[r2SCAN+rVV10 with HSE06 band edges] hexagonal MoSe₂(0001)/spinel ZnCr₂O₄(111): valence band offset ΔE_v (positive if lower in ZnCr₂O₄) = 1.11 eV, conduction band offset ΔE_c (positive if lower in ZnCr₂O₄) = -1.74 eV
[r2SCAN+rVV10 with HSE06 band edges] monoclinic Ga₂O₃(100)/cubic AlAs(110): valence band offset ΔE_v (positive if lower in AlAs) = -3.03 eV, conduction band offset ΔE_c (positive if lower in AlAs) = -0.845 eV
[r2SCAN+rVV10 with HSE06 band edges] hexagonal ZnO(101̄0)/ε-ZnO₂H₂(101): valence band offset ΔE_v (positive if lower in ZnO₂H₂) = 1.23 eV, conduction band offset ΔE_c (positive if lower in ZnO₂H₂) = -1.17 eV
[r2SCAN+rVV10 with HSE06 band edges] hexagonal AlN(101̄0)/tetragonal TeO₂(100), coincidence cell 2: valence band offset ΔE_v (positive if lower in TeO₂) = 0.164 eV, conduction band offset ΔE_c (positive if lower in TeO₂) = 1.68 eV
[r2SCAN+rVV10 with HSE06 band edges] cubic LiCl(100)/cubic SrF₂(111): valence band offset ΔE_v (positive if lower in SrF₂) = 2.44 eV, conduction band offset ΔE_c (positive if lower in SrF₂) = 1.26 eV
[r2SCAN+rVV10 with HSE06 band edges] trigonal AgScSe₂(101̄0)/GaSe(0001) (P6₃/mmc): valence band offset ΔE_v (positive if lower in GaSe) = -0.354 eV, conduction band offset ΔE_c (positive if lower in GaSe) = -0.797 eV
[r2SCAN+rVV10 with HSE06 band edges] P-3m1 MgO2H2(0001) on P-3m1 SrMg2Bi2(0001), fit 2: valence band offset ΔE_v (positive if lower in SrMg₂Bi₂) = -4.68 eV, conduction band offset ΔE_c (positive if lower in SrMg₂Bi₂) = 1.30 eV
[r2SCAN+rVV10 with HSE06 band edges] orthorhombic MgGeN₂(010)/orthorhombic AlInN₂(100) [wurtzite (11-20)], coincidence cell 3: valence band offset ΔE_v (positive if lower in AlInN₂) = -0.601 eV, conduction band offset ΔE_c (positive if lower in AlInN₂) = 1.05 eV
[r2SCAN+rVV10 with HSE06 band edges] hexagonal WS₂(0001)/tetragonal SnO(001): valence band offset ΔE_v (positive if lower in SnO) = -0.960 eV, conduction band offset ΔE_c (positive if lower in SnO) = 0.302 eV
[r2SCAN+rVV10 with HSE06 band edges] rhombohedral Ca₂Pt₃O₈(0001)/rhombohedral RbNdO₂(0001) (remark: 4f levels left out): valence band offset ΔE_v (positive if lower in RbNdO₂) = -1.43 eV, conduction band offset ΔE_c (positive if lower in RbNdO₂) = -3.26 eV
[r2SCAN+rVV10 with HSE06 band edges] monoclinic ZrO₂(111̄)/hexagonal CdSe(101̄0): valence band offset ΔE_v (positive if lower in CdSe) = -2.27 eV, conduction band offset ΔE_c (positive if lower in CdSe) = 1.47 eV
[r2SCAN+rVV10 with HSE06 band edges] hexagonal CaTa₄O₁₁(112̄0)/zircon-type CaCrO₄(110): valence band offset ΔE_v (positive if lower in CaCrO₄) = 0.793 eV, conduction band offset ΔE_c (positive if lower in CaCrO₄) = 2.19 eV
[r2SCAN+rVV10 with HSE06 band edges] Amm2 KNbO3(010) on Pbam PbZrO3(001): valence band offset ΔE_v (positive if lower in PbZrO₃) = -2.66 eV, conduction band offset ΔE_c (positive if lower in PbZrO₃) = -2.90 eV
[r2SCAN+rVV10 with HSE06 band edges] orthorhombic perovskite NaMgF₃(001)/rhombohedral ZnSnF₆(011̄2): valence band offset ΔE_v (positive if lower in ZnSnF₆) = 0.329 eV, conduction band offset ΔE_c (positive if lower in ZnSnF₆) = 3.61 eV
[r2SCAN+rVV10 with HSE06 band edges] cubic NaCl(100)/X₁-La₂SiO₅(101̄): valence band offset ΔE_v (positive if lower in La₂SiO₅) = -0.713 eV, conduction band offset ΔE_c (positive if lower in La₂SiO₅) = -0.269 eV
[r2SCAN+rVV10 with HSE06 band edges] hexagonal MoS₂(0001)/trigonal HfSe₂(0001): valence band offset ΔE_v (positive if lower in HfSe₂) = 0.0336 eV, conduction band offset ΔE_c (positive if lower in HfSe₂) = 0.481 eV
[r2SCAN+rVV10 with HSE06 band edges] scheelite-type ZrGeO₄(001)/orthorhombic GeAsSe(001): valence band offset ΔE_v (positive if lower in GeAsSe) = -2.05 eV, conduction band offset ΔE_c (positive if lower in GeAsSe) = 1.50 eV
[r2SCAN+rVV10 with HSE06 band edges] cubic RuSi(110)/tetragonal SnO₂(100): valence band offset ΔE_v (positive if lower in SnO₂) = 3.02 eV, conduction band offset ΔE_c (positive if lower in SnO₂) = 0.864 eV
[r2SCAN+rVV10 with HSE06 band edges] tetragonal Ba₂PbO₄(001)/cubic BaSnO₃(100): valence band offset ΔE_v (positive if lower in BaSnO₃) = 0.164 eV, conduction band offset ΔE_c (positive if lower in BaSnO₃) = -0.0107 eV
[r2SCAN+rVV10 with HSE06 band edges] rhombohedral InF₃(011̄2)/hexagonal perovskite Ba₅Nb₄O₁₅(0001): valence band offset ΔE_v (positive if lower in Ba₅Nb₄O₁₅) = -4.89 eV, conduction band offset ΔE_c (positive if lower in Ba₅Nb₄O₁₅) = -2.55 eV
[r2SCAN+rVV10 with HSE06 band edges] cubic SrO(100)/cubic Rb₂TeCl₆(100): valence band offset ΔE_v (positive if lower in Rb₂TeCl₆) = 0.551 eV, conduction band offset ΔE_c (positive if lower in Rb₂TeCl₆) = 2.25 eV
[r2SCAN+rVV10 with HSE06 band edges] marcasite-type OsSb₂(010)/orthorhombic RuSb₂(010), coincidence cell 3: valence band offset ΔE_v (positive if lower in RuSb₂) = -0.140 eV, conduction band offset ΔE_c (positive if lower in RuSb₂) = 0.223 eV
[r2SCAN+rVV10 with HSE06 band edges] cubic KCl(100)/rhombohedral GeTe(112̄0): valence band offset ΔE_v (positive if lower in GeTe) = -2.79 eV, conduction band offset ΔE_c (positive if lower in GeTe) = 3.10 eV
[r2SCAN+rVV10 with HSE06 band edges] fluorite ThO₂(110)/cubic SiGe(110): valence band offset ΔE_v (positive if lower in SiGe) = -4.38 eV, conduction band offset ΔE_c (positive if lower in SiGe) = 0.640 eV
[r2SCAN+rVV10 with HSE06 band edges] cubic CsHgF₃(110)/SnSe(100) (Pnma): valence band offset ΔE_v (positive if lower in SnSe) = -2.07 eV, conduction band offset ΔE_c (positive if lower in SnSe) = -0.718 eV
[r2SCAN+rVV10 with HSE06 band edges] ferroelectric orthorhombic ZrO₂(100)/pyroxene-type BiGaO₃(100): valence band offset ΔE_v (positive if lower in BiGaO₃) = -0.844 eV, conduction band offset ΔE_c (positive if lower in BiGaO₃) = 1.72 eV
[r2SCAN+rVV10 with HSE06 band edges] orthorhombic SrHfO₃(101)/orthorhombic FeP₂(101), coincidence cell 2: valence band offset ΔE_v (positive if lower in FeP₂) = -2.51 eV, conduction band offset ΔE_c (positive if lower in FeP₂) = 1.62 eV
[r2SCAN+rVV10 with HSE06 band edges] cubic Ge(111)/trigonal Pr₂O₃(0001) (remark: 4f levels left out): valence band offset ΔE_v (positive if lower in Pr₂O₃) = 1.87 eV, conduction band offset ΔE_c (positive if lower in Pr₂O₃) = -2.65 eV
[r2SCAN+rVV10 with HSE06 band edges] fluorite CaF₂(111)/fluorite ThO₂(111): valence band offset ΔE_v (positive if lower in ThO₂) = -2.58 eV, conduction band offset ΔE_c (positive if lower in ThO₂) = 0.879 eV
[r2SCAN+rVV10 with HSE06 band edges] tetragonal BaTiO₃(110)/monoclinic La₂Si₂O₇(011): valence band offset ΔE_v (positive if lower in La₂Si₂O₇) = -0.152 eV, conduction band offset ΔE_c (positive if lower in La₂Si₂O₇) = -3.82 eV
[r2SCAN+rVV10 with HSE06 band edges] cubic BaS(100)/PbFCl-type BaHBr(001), coincidence cell 2: valence band offset ΔE_v (positive if lower in BaHBr) = 0.914 eV, conduction band offset ΔE_c (positive if lower in BaHBr) = -0.100 eV
[r2SCAN+rVV10 with HSE06 band edges] P4/ncc Sr3SiO5(110) on P63mc ZnO(10-10): valence band offset ΔE_v (positive if lower in ZnO) = 0.683 eV, conduction band offset ΔE_c (positive if lower in ZnO) = 3.77 eV